Calculated properties

titanium tin selenide TiSn4Se10 [C2/m], 2D form, layer count 2 by HSE06+D3 -> EA 5.5 eV
Ag2B2SSe3 [C2], (100) slab, 13.5 Å thin film by vdW-DF-cx -> EA 3.8 eV
ScAg2InO4 [P-3m1], (10-10) surface, 11.2 Å film by r2SCAN -> EA 4.4 eV
Mo2S2SeTe [C2/m], sheet, 3 layers by rVV10 (remark: doubtful) -> EA 4.0 eV
ZnSe (zinc(II) selenide) [P42/mnm], (101) slab, 10.4 Å thin film by TM -> EA 3.7 eV [observed: ZnSe (cubic, F-43m): electron affinity 4.09 eV]
CaHgO2 [R-3m], (11-20) surface, 3.6 Å film by HSE12 -> EA 1.9 eV
ZnLi2SiS4 [I-4], (100) slab, 8.3 Å thin film by PBEsol -> EA 3.3 eV
SnBe2SiP4 [I-4], (100) slab, 10.5 Å thin film by SCAN+rVV10 -> EA 5.1 eV
beryllium zinc selenide BeZnSe2 [Pmc21], (010) slab, 19.8 Å thin film by TASK -> EA 2.1 eV
CsCu2Cl2I [P21/m], (100) surface, 14.1 Å film by GAM -> EA 2.3 eV
Pb4GeTe5 [I4], (100) slab, 15.0 Å thin film by HISS -> EA 3.6 eV
Al2O3 (aluminium oxide) [P21/c], (010) slab, 6.0 Å thin film by mBEEF -> EA 3.4 eV [observed: Al2O3 (phase not stated): electron affinity 1.92 eV]
InGaSSe [P3m1], sheet, 4 layers by HISS (remark: doubtful) -> EA 4.3 eV
bismuth aluminum oxide BiAlO3, thin (100)-oriented layer, slab thickness of about 8 Å, indexed in the ordered cell, Bi atoms nearest the surface replaced with La by HSE06 -> EA 2.4 eV
Sb2S3 (antimony(III) sulfide), neutral V_S (3-fold site) in a sheet, supercell size: 30 atoms by HSE06@PBE (remark: doubtful) -> EA 4.0 eV
BaZnSe2 [Pnma], (001) surface, 22.8 Å film by PBEsol -> EA 3.5 eV
copper niobium oxide CuNbO3 [P-1], (010) slab, 9.0 Å thin film by r2SCAN+D3(BJ)-ATM -> EA 4.0 eV
thallium zinc fluoride Tl2ZnF4 [I4/mmm], (100) slab, 8.2 Å thin film by r2SCAN+SOC -> EA 2.4 eV
yttrium lutetium oxide YLuO3 [R-3], (10-11) slab, 9.3 Å thin film by r2SCAN+SOC -> EA 1.5 eV
ordered AlP0.6Sb0.4 [Imm2], (100) slab, 6.1 Å thin film by r2SCAN -> EA 5.0 eV
Sn2InSbTe5 [Cmc21], sheet, 1 layer by HSE12s -> EA 3.9 eV
SnSe, (110) film, about 8 Å thick, with S for the outermost Se by HSE03 -> EA 3.7 eV
Cd4AsSe2I [I-42m], (100) slab, 15.6 Å thin film by HSE06 -> EA 3.8 eV
AuInTe2 [P21], (100) surface, 20.5 Å film by optB88-vdW -> EA 4.8 eV